Simulation summary

## AuInS<sub>2</sub> in R-3m
DFT (r2SCAN) results
average atomic basin volume of gold from Bader analysis: 30.5 Å3
average atomic basin volume of indium from Bader analysis: 15.2 Å3
average atomic basin volume of sulfur from Bader analysis: 24.8 Å3

## Pd<sub>4</sub>Pt<sub>3</sub>In in C2/m
DFT (r2SCAN) results
average atomic basin volume of palladium from Bader analysis: 14.8 Å3
average atomic basin volume of platinum from Bader analysis: 17.1 Å3
average atomic basin volume of indium from Bader analysis: 13.7 Å3

## MgPd<sub>2</sub>Ga<sub>4</sub> in P4<sub>2</sub>/mnm
DFT (r2SCAN) results
average atomic basin volume of magnesium from Bader analysis: 6.7 Å3
average atomic basin volume of palladium from Bader analysis: 21.8 Å3
average atomic basin volume of gallium from Bader analysis: 16.8 Å3

## rutile-type manganese(II) fluoride
r²SCAN+U results
average atomic basin volume of manganese from Bader analysis: 10.2 Å3
average atomic basin volume of fluorine from Bader analysis: 14.7 Å3

## LaCo<sub>3</sub>Ga<sub>2</sub> in P6/mmm
DFT (r2SCAN) results
average atomic basin volume of lanthanum from Bader analysis: 20.3 Å3
average atomic basin volume of cobalt from Bader analysis: 14.1 Å3
average atomic basin volume of gallium from Bader analysis: 15.3 Å3

## TaV<sub>5</sub>Sn<sub>2</sub> in P-4m2
DFT (r2SCAN) results
average atomic basin volume of tantalum from Bader analysis: 18.2 Å3
average atomic basin volume of vanadium from Bader analysis: 13.1 Å3
average atomic basin volume of tin from Bader analysis: 22.6 Å3

## distrontium silicide in P6<sub>3</sub>/mmc
DFT (r2SCAN) results
average atomic basin volume of strontium from Bader analysis: 22.3 Å3
average atomic basin volume of silicon from Bader analysis: 50.5 Å3

## La<sub>4</sub>Pd<sub>2</sub>Ag<sub>5</sub> in P2/m
DFT (r2SCAN) results
average atomic basin volume of lanthanum from Bader analysis: 23.3 Å3
average atomic basin volume of palladium from Bader analysis: 23.5 Å3
average atomic basin volume of silver from Bader analysis: 26.9 Å3